| Formula | Space group | Case | Theory | Remark | Result |
|---|---|---|---|---|---|
| (203̄)-oriented Ni₂ThY₂ surface | C2/m, No. 12 | - | r2SCAN meta-GGA | - | surface energy σ 1.01 J/m² |
| V2W | Fmmm | (011) surface | r2SCAN meta-GGA | - | surface energy σ 3.13 J/m² |
| (111)-oriented Ge₂Na₃P₃Sn surface | Cm, No. 8 | - | r2SCAN meta-GGA | may be polar | surface energy σ 0.59 J/m² |
| BaPd₂Sn | Pnma, No. 62 | - | r2SCAN meta-GGA | - | E_form -0.70 eV per atom |
| NiTi7O16 | P2/c | - | r2SCAN meta-GGA | - | total magnetic moment per atom 0.00 μ_B/atom |
| Te₇Ti₃ | Pmmn, No. 59 | scheme: MBD-FI, parts: layers | HSE06+TS (on r2SCAN+D4's structures) | - | exfoliation energy from HSE06 with the Tkatchenko–Scheffler correction 32.6 meV/Å² |
| PdRh₇TeZn₆ | P3m1, No. 156 | - | r2SCAN meta-GGA | - | density 10.63 g/cm3; formation energy with respect to competing phases 76 meV atom⁻¹; cohesion energy 3.91 eV per atom; DOS at E_F 0.67 per eV per atom |
| 2H-BaNiO₃ | P6₃/mmc, No. 194 | - | r2SCAN meta-GGA | - | bulk modulus B_0 99 GPa |
| Hg₂InLiTe₄ | I4̄2m, No. 121 | - | HSE06 hybrid DFT | - | calculated direct gap E_g^dir 1.20 eV; calculated electronic band gap E_g with SOC included 0.90 eV |
| As₄Ga₂GeZn | I4̄2m, No. 121 | - | r2SCAN+rVV10 | - | shallow-donor binding energy in the hydrogenic effective-mass approximation 3.6 meV; effective donor Bohr radius a_D 142.4 angstrom; static dielectric constant for point-charge screening 14.0 |
| CaLaBiO2F4 | I4mm | - | PBE0 | - | calculated band gap 4.87 eV |
| AlGa₂InO₆ | Pna2₁, No. 33 | - | r2SCAN+rVV10 | - | density 5.91 g/cm3; formation energy with respect to competing phases 35 meV atom⁻¹; cohesion energy 5.32 eV per atom |
| orthorhombic N₂SnZn | Pna2₁, No. 33 | - | the study of doping limits (r2SCAN+rVV10, against HSE06's band edges) | - | p-type Fermi level limit above E_v 0.90 eV; CBM energy minus n-type Fermi-level pinning energy -0.97 eV |
| B₂Nb₄SiW | I4/mcm, No. 140 | - | r2SCAN meta-GGA | - | E_form -0.72 eV per atom |
| Ga₅HfMnO₃₆Y₁₇ | Cm, No. 8 | - | r2SCAN meta-GGA | - | E_form -3.44 eV per atom |
| (102)-oriented Al₂CaIr₂ surface | I4/mmm, No. 139 | - | r2SCAN meta-GGA | - | WF 3.65 eV |